SSeTeZn3 (P3m1), (11-20) slab, slab thickness = 8.1 Å / PBE+D3(BJ) / E_vac − E_VBM 5.40 eV
MoReS2Te2 (Imm2), (110) slab, slab thickness = 10.0 Å / DFT-PBEsol / E_vac − E_VBM 4.72 eV
MgO (magnesia), (001) slab, slab thickness = 17.0 Å / DFT-PBE / E_vac − E_VBM 5.22 eV; vs experiment: MgO (Fm-3m): ionisation energy 6.7 eV (MIES)
Sb2S3 (antimony(III) sulfide) (R-3m), 2D sheet, 2-layer / PBE+D3(BJ) / E_vac − E_VBM 5.59 eV
β-digallium triselenide (Cc), (010) slab, slab thickness = 5.8 Å / DFT (LDA) / E_vac − E_VBM 5.63 eV
Al2GaP3 (P3m1), (11-20) slab, slab thickness = 3.8 Å / DFT (LDA) / E_vac − E_VBM 6.04 eV
ordered As2S1.5Se1.5 (Cm), 2D sheet, 1-layer / PBE+D3(BJ) (remark: doubtful) / E_vac − E_VBM 5.19 eV
Mg2S3Sb2Se3, 2D sheet / PBE0@PBE (remark: doubtful) / E_vac − E_VBM 6.84 eV